First-principles data

* ordered PbS0.25Se0.75 (space group P4/mmm), (110) slab, 6.0 Å thin film: GGA-PBEsol E_surf 0.18 J/m²
* trigonal Te (space group P3121): HSE calculated E_g (direct) 0.626 eV [lab value: band gap 0.33 eV (298 K)]
* Pt2Se3Te (space group P3m1): DFT-LDA N(E) within ~0.4 eV of E_F 0.334 states/eV per atom
* Co1 Fe3 Ni1 Pd1 (space group Cm): PET-OMat-S (machine-learned potential) bulk modulus B_0 154 GPa
* C5 Hf8 (space group R-3m), Ti replacing Hf (3-fold site), 1 out of 16: GGA-PBE N(E) within ~0.4 eV of E_F 0.411 states/eV per atom
* Bi1 Sb1 Te3 (space group R3m), 2D sheet, 2 monolayers: PBE+D3(BJ) (remark: doubtful) ionization energy 4.83 eV
* ordered WS0.25Se1.75 (space group P3m1): HSE06@PBE calculated width of the largest electronic gap close to E_F 1.181 eV, calculated energy gap between occupied and unoccupied states 1.181 eV
* wurtzite AlP (space group P63mc), (11-20) surface, 9.7 Å film: PBEsol+D3(BJ) calculated E_g (direct) 1.808 eV [lab value: bulk AlP (zincblende, F-43m): smallest direct gap 3.62 eV (300 K, excitonic gap, photoluminescence)]
* CdCl2 (space group R-3m), sheet, 3 layers: rev-vdW-DF2 conduction-band effective mass 0.38 m_0
* ordered AlSb0.75As0.25 (space group P-43m), Ge replacing Sb, 1 out of 12: GGA-PBEsol cell parameter a 6.019 angstrom, mean dopant-site bond length (CN = 4) 2.462 angstrom, volumetric strain based on volume per atom -1.388 %
* AlB2-type niobium diboride (space group P6/mmm): DFT-LDA N(E) within ~0.2 eV of E_F 0.343 states/eV per atom, average Fermi velocity 8.162 10⁵ m/s
* SrCdSnH2 (space group P3m1), (11-20) surface, 7.1 Å film: r²SCAN E_surf 0.55 J/m²